Calculated properties

- B11 TiAu (P4/nmm), +3% biaxial strain in the (110) plane, other dimensions held: GGA-PBEsol mean density of states in a window of roughly ±0.2 eV centred on EF 0.554 states/eV per atom, Fermi-surface average of vF 3.867 10⁵ m/s, E_strain 31.63 meV per atom, average of the two in-plane principal stresses (tension taken as positive) 9.749 GPa